Simulation summary

[r²SCAN] Li12As2BiP (Imm2): ΔE_mix vs. P-6m2 Li6AsBi and P-6m2 Li6AsP = 5.231 meV atom⁻¹